Calculated properties

amorphous InGaZnO4, Zn atom (neighbours O at 1.88, 1.91, 1.98 and 2.06 Å; nearest metal In at 2.92 Å; 2.21 Å from the defect) at interstitial H (charge +1; as a hydroxyl; nearest metals Zn at 2.2 Å, In at 2.5 Å, In at 2.6 Å, Ga at 2.6 Å and In at 2.7 Å) / HSE06 on r²SCAN geometries (remark: such values missed their lab check; a learned potential made the glass) / ⁶⁷Zn NQCC (C_Q) -27.5 MHz / asymmetry parameter η of the electric field gradient tensor 0.61